Calculated properties

gaseous Se(OH)(OtBu)⁻, doublet, anion of: (tert-butoxo)(hydroxo)selenium / ωB97X-D3(BJ) / net atomic charge of selenium in the Hirshfeld scheme -0.12 e / q_Hirshfeld(OH) -0.36 e / Hirshfeld charge q(OtBu) -0.52 e / Hirshfeld spin population ρ_spin(Se) 0.69 / Hirshfeld spin population on the hydroxo ligand 0.15 / Hirshfeld spin on the OC(CH3)3 fragment 0.17